DFT results

Calculations on trigonal Rb2LiCrI6 (P-3m1, No. 164) ((0001) in-plane biaxial strain of -1.5%) with AM05 yield a net magnetization of 0.3 μ_B/atom. With SCAN+rVV10, we obtain for hexagonal GdSH (P-6m2, No. 187) a net magnetization of 2.3 μ_B/atom. With DFT-PBEsol, we obtain for tetragonal TiTaO4 (I-4m2, No. 119) a net magnetization of 0.1 μ_B/atom. With hybrid DFT (HSE06), we obtain for trigonal Ta3Mn8Mg (P3m1, No. 156) (keeping the Ta3Mn8Zn lattice) a net magnetization of 0.9 μ_B/atom. With LDA (VWN), we obtain for cubic MnPd2Li (Fm-3m, No. 225) (keeping the MnPd2Ga lattice) a net magnetization of 1.1 μ_B/atom. Calculations on triclinic Co2TlO3 (P-1, No. 2) with DFT (r2SCAN) yield a net magnetization of 0.8 μ_B/atom. With DFT-PBEsol, we obtain for CsNpCuS3 (Cmcm) (+3% uniaxial strain along [010], other dimensions held) a net magnetization of 0.5 μ_B/atom. Calculations on monoclinic Mn3Pt7 (C2/m, No. 12) ([010] axis strained by -3%, remaining dimensions unchanged) with DFT (r2SCAN) yield a net magnetization of 1.3 μ_B/atom. With HSE12s, we obtain for rhombohedral ZrMnZn3Hg (R3m, No. 160) (+1.6% uniaxial strain parallel to [0001]) a net magnetization of 0.6 μ_B/atom. With DFT (LDA), we obtain for orthorhombic IrTl2BiO8 (Cmmm, No. 65) a net magnetization of 0.1 μ_B/atom. Calculations on Fe5Ir (Amm2) with DFT (LDA) (remark: doubtful) yield a net magnetization of 0.0 μ_B/atom. With rVV10, we obtain for monoclinic ZrTiVS6 (Cm, No. 8) a net magnetization of 0.1 μ_B/atom.